First-principles data

| formula | space group | theory | remark | calculated absorption onset energy minus bandgap [eV] | threshold energy for direct absorption of 10 per micrometer [eV] | absorption coefficient at 589 nm from direct transitions [per μm] | ideal solar conversion efficiency of a 0.5 micron thick PV cell without phonon-assisted absorption [%] |
|---|---|---|---|---|---|---|---|
| RbKPdS2 | Imm2 | r2SCAN+rVV10 shifted to the HSE06 gap | - | 0.62 | 3.21 | 0.00 | 4.3 |
| NaNi(CO3)(SO4) | P21 | r2SCAN+U shifted to the HSE06 gap | - | 0.07 | 2.37 | 0.00 | 16.4 |
| ZnRhF6 | No. 148 | r2SCAN shifted to the HSE06 gap | - | 0.05 | 2.33 | 0.00 | 10.1 |
| Na4Pm3PuS8 | No. 166 | r2SCAN shifted to the HSE06 gap | 4f levels left out | 0.29 | 3.98 | 0.00 | 9.8 |
| Sr2NiH4 | No. 59 | r2SCAN shifted to the HSE06 gap | - | 0.10 | 1.93 | 13 | 28.0 |
| Ca2ZnN2 | I4/mmm | r2SCAN shifted to the HSE06 gap | - | 0.96 | 2.93 | 0.032 | 6.9 |
| Rb3Pr2AcTe6 | No. 12 | r2SCAN+rVV10 shifted to the HSE06 gap | 4f levels left out | 0.56 | 2.84 | 0.00 | 6.9 |
| CsPbI2Br | No. 140 | r2SCAN+rVV10 shifted to the HSE06 gap | - | 0.04 | 2.84 | 0.00 | 18.1 |